According to r2SCAN, an In atom (bonded to 4 O; 3.63 Å from the defect) at an O vacancy holding one H (charge -1; as H on metal; the missing O was bonded to 4 In; nearest metals In at 1.7 Å, In at 2.4 Å, In at 2.5 Å, In at 2.5 Å and Zn at 2.8 Å) in amorphous In-Zn oxide (In:Zn = 2:1) (remark: not checked against measurements; a learned potential made the glass; it may ionize in a larger cell; metals trap two of the electrons, and in HSE06 such forms are almost never as stable as charge +1; includes a lasting rearrangement of the glass; without the cell's charged background, about 0.2 eV higher per unit of positive charge; with the core hole its sign may differ) has an initial-state In 1s core-level binding energy shift relative to the In average in the defect-free film of 0.60 eV and a defect-induced initial-state shift in the In 1s binding energy of the same atom of 0.21 eV. At the r2SCAN level, an In atom (bonded to 5 O; to 6 O without the defect; 1.81 Å from the defect) at an O vacancy (charge +2; the missing O was bonded to 4 In; nearest metals In at 1.8 Å, In at 2.4 Å, In at 2.9 Å, In at 3.0 Å and Zn at 3.2 Å) in amorphous In-Zn oxide (In:Zn = 5:1) (remark: not checked against measurements; a learned potential made the glass; without the cell's charged background, about 0.2 eV higher per unit of positive charge; with the core hole its sign may differ) shows an initial-state In 1s core-level binding energy shift relative to the In average in the defect-free film of 0.06 eV and a defect-induced initial-state shift in the In 1s binding energy of the same atom of 0.22 eV.